Computed values

MnNiAl [P6_3/mmc, hexagonal], -1% uniaxial strain along [1-100]
functional: revPBE
density of states within about 0.2 eV of the Fermi level: 0.648 states/eV per atom
spin polarisation near the Fermi level: -44.41 %
largest spin moment on one atom: 2.993 μB

ordered Si0.5Sn0.5 [Pmm2, orthorhombic]
functional: DFT-PBE
remark: doubtful
density of states within about 0.2 eV of the Fermi level: 0.076 states/eV per atom

NbReSi [P-62m, hexagonal]
functional: DFT-PBE
density of states within about 0.2 eV of the Fermi level: 0.702 states/eV per atom

PtSeTe [P3m1]
functional: rev-vdW-DF2
density of states within about 0.2 eV of the Fermi level: 0.334 states/eV per atom
mean Fermi velocity: 4.931 10⁵ m/s
shear modulus (Hill average): 33.54 GPa
Young's modulus (Hill average): 84.61 GPa
elastic constant C11: 158.2 GPa
elastic constant C12: 52.30 GPa

Li2Mg [Cmcm, orthorhombic]
functional: DFT-PBE
density of states within about 0.2 eV of the Fermi level: 0.486 states/eV per atom

InAuO [P4/mmm]
functional: DFT-PBE
density of states within about 0.2 eV of the Fermi level: 0.342 states/eV per atom

Na6ZnGa2 [C2/m, monoclinic]
functional: DFT-PBE
density of states within about 0.2 eV of the Fermi level: 0.400 states/eV per atom

PdNiGe2 [Pmn2_1, orthorhombic], -3.6% biaxial strain in the (001) plane, other dimensions held
functional: DFT-PBEsol
density of states within about 0.2 eV of the Fermi level: 0.297 states/eV per atom
energy relative to the unstrained cell: 45.32 meV/atom
mean in-plane stress, positive in tension: -14.96 GPa

Zr6CoAl2 [P-62m, hexagonal], +4.5% uniaxial strain along [11-20]
functional: DFT-PBEsol
remark: doubtful: the k-mesh, or the interpolation on it, may be too coarse
density of states within about 0.2 eV of the Fermi level: 1.134 states/eV per atom

Ag2ZnSiSe4 [P-3m1, trigonal]
functional: DFT (LDA)
density of states within about 0.2 eV of the Fermi level: 0.414 states/eV per atom

VPbO4 [Cmmm]
functional: DFT-PBEsol
remark: not the ground state
density of states within about 0.2 eV of the Fermi level: 0.261 states/eV per atom
spin polarisation near the Fermi level: 37.13 %
largest spin moment on one atom: 0.718 μB

AsSb [P4/mmm, tetragonal]
functional: DFT-PBE
density of states within about 0.2 eV of the Fermi level: 0.488 states/eV per atom

sodium auride (NaAu) [Fd-3m, cubic]
functional: DFT-PBEsol
density of states within about 0.2 eV of the Fermi level: 0.304 states/eV per atom

CoNiAl3 [R3m, rhombohedral]
functional: DFT-PBEsol
density of states within about 0.2 eV of the Fermi level: 0.921 states/eV per atom
spin polarisation near the Fermi level: -47.45 %
largest spin moment on one atom: 1.116 μB

LaCuGe [P6_3/mmc, hexagonal], on the lattice of LaCuSn
functional: WC
remark: doubtful
density of states within about 0.2 eV of the Fermi level: 0.212 states/eV per atom

Ru2IrAg [C2/m]
functional: DFT-PBEsol
density of states within about 0.2 eV of the Fermi level: 1.329 states/eV per atom
mean Fermi velocity: 3.002 10⁵ m/s
Drude plasma energy (mean over directions): 5.471 eV
resistivity times mean free path, ρλ (mean over directions): 6.417 10⁻¹⁶ Ω m²

WMoCo6 [P-6m2], -1.5% uniaxial strain along [11-20]
functional: DFT-PBE
density of states within about 0.2 eV of the Fermi level: 0.730 states/eV per atom
spin polarisation near the Fermi level: -12.27 %
largest spin moment on one atom: 0.386 μB
energy relative to the unstrained cell: 3.407 meV/atom
uniaxial stress, positive in tension: -6.124 GPa

Sn4GePb3 [Pm, monoclinic]
functional: PBE+D3(BJ)
density of states within about 0.2 eV of the Fermi level: 0.205 states/eV per atom

ZnSnSSe [Amm2, orthorhombic], at 6 GPa
functional: DFT-PBEsol
density of states within about 0.2 eV of the Fermi level: 0.253 states/eV per atom
mean Fermi velocity: 6.264 10⁵ m/s

ordered Zr0.5Ti0.5GeSi [C2, monoclinic]
functional: BLYP
density of states within about 0.2 eV of the Fermi level: 0.367 states/eV per atom

PtNiAl2 [P2_1, monoclinic], -0.8% biaxial strain in the (010) plane
functional: DFT-PBE
remark: doubtful
density of states within about 0.2 eV of the Fermi level: 0.223 states/eV per atom

TaMoS3Se [P3m1, trigonal], +1.6% biaxial strain in the (0001) plane, other dimensions held
functional: rev-vdW-DF2
density of states within about 0.2 eV of the Fermi level: 0.428 states/eV per atom
energy relative to the unstrained cell: 7.124 meV/atom
mean in-plane stress, positive in tension: 3.787 GPa

Hg2CuP [Cmcm, orthorhombic]
functional: PBEsol+D3(BJ)
remark: doubtful
density of states within about 0.2 eV of the Fermi level: 0.343 states/eV per atom

Ti2Ta2NbCo5 [P4/mmm, tetragonal], -3% biaxial strain in the (110) plane
functional: DFT-r2SCAN
density of states within about 0.2 eV of the Fermi level: 1.090 states/eV per atom

SnMg [Fm-3m, cubic]
functional: WC
density of states within about 0.2 eV of the Fermi level: 0.613 states/eV per atom
mean Fermi velocity: 9.727 10⁵ m/s

WRuN2 [P3m1, trigonal]
functional: SCAN
density of states within about 0.2 eV of the Fermi level: 0.554 states/eV per atom

Ni5FeSn2 [Amm2, orthorhombic], at 15 GPa
functional: DFT-PBEsol
density of states within about 0.2 eV of the Fermi level: 0.730 states/eV per atom
spin polarisation near the Fermi level: -36.62 %
largest spin moment on one atom: 2.147 μB

CsCl-type YZn
functional: DFT-PBEsol
density of states within about 0.2 eV of the Fermi level: 1.140 states/eV per atom
mean Fermi velocity: 2.916 10⁵ m/s

titanium monosilicide (TiSi) [Cmmm, orthorhombic]
functional: RPBE
density of states within about 0.2 eV of the Fermi level: 0.586 states/eV per atom

fluorite-type CoSi2 [Fm-3m]
functional: DFT-PBEsol
density of states within about 0.2 eV of the Fermi level: 0.338 states/eV per atom
mean Fermi velocity: 7.527 10⁵ m/s

Ni3AgAl4 [Cmmm, orthorhombic], on the lattice of Ni3AgZn4
functional: DFT-PBEsol
density of states within about 0.2 eV of the Fermi level: 0.331 states/eV per atom

MnCoPt4Al2 [R-3m, rhombohedral], at 5 GPa
functional: DFT-PBEsol
density of states within about 0.2 eV of the Fermi level: 0.878 states/eV per atom
spin polarisation near the Fermi level: -52.65 %
largest spin moment on one atom: 3.640 μB